Computed values

| crystal | space group | method | result | observed |
|---|---|---|---|---|
| intermetallic MoAu2 | Cmcm | r²SCAN | ρ_calc 16.20 g/cm³; average nearest-neighbor distance 2.749 Å; lattice constant a 8.539 Å; lattice parameter b 5.009 Å; unit cell dimension c 4.697 Å; average nearest-neighbor distance at the 12-coordinate Au site 2.881 Å | - |
| Pb2CdSeO6 | Fm-3m | HSE | ρ_calc 8.975 g/cm³; average nearest-neighbor distance 2.046 Å; lattice constant a 8.038 Å; average nearest-neighbor distance at the 12-coordinate Pb site 2.850 Å | - |
| CoPS | Pmn2_1 | HSE | ρ_calc 5.085 g/cm³; average nearest-neighbor distance 2.169 Å; lattice constant a 3.363 Å; lattice parameter b 4.412 Å; unit cell dimension c 5.369 Å; shortest distance between cobalt and a neighbouring atom 2.220 Å | CoPS (pyrite-type derivative): density = 5.08 g/cm³ (298 K, tetragonal, X-ray density) |
| intermetallic Ir2Cu4Al9 | P-3m1 | r²SCAN | ρ_calc 6.491 g/cm³; average nearest-neighbor distance 2.462 Å; lattice constant a 4.155 Å; unit cell dimension c 15.08 Å; average nearest-neighbor distance at the 11-coordinate Ir site 2.618 Å | - |